DFT results

r²SCAN predicts that tetragonal Pt$_{3}$Ag$_{2}$ in I4/mmm has an Im ε$_{inter}$ at ħω = 0.5 eV of 75, an Im ε$_{inter}$ at ħω = 0.75 eV of 50, an Im ε$_{inter}$ at ħω = 1 eV of 37, an Im ε$_{inter}$ at ħω = 1.25 eV of 33, an Im ε$_{inter}$ at ħω = 1.5 eV of 31 and an Im ε$_{inter}$ at ħω = 2 eV of 19.